DFT results

With TM, we obtain for Nb4TaW (space group #10) an electronic DOS in a window of about ±0.4 eV centered on the Fermi energy of 1.187 states/eV per atom and an energy relative to the composition-weighted average of Nb2W and Nb2Ta in their I4/mmm forms of 6.938 meV/atom.

Calculations on RbKZn2P2 (space group #164) with PBEsol yield a lowest zone-center optical phonon frequency (negative if imaginary) of 57.52 cm⁻¹.

With PBEsol+DMFT, we obtain for Rb2VF4 (space group #139) (+0.5% biaxial strain in the (001) plane) a largest long-lived d-shell local moment in the paramagnetic state of 2.982 μB and an instantaneous d-shell moment (maximum over sites) of 3.012 μB.

With mBEEF, we obtain for Sr2IrH5 (space group I4mm) (+2.4% uniaxial strain along [001]) an E(ε) − E(0) of 1.972 meV/atom and a uniaxial stress (+ tensile, − compressive) of 2.051 GPa.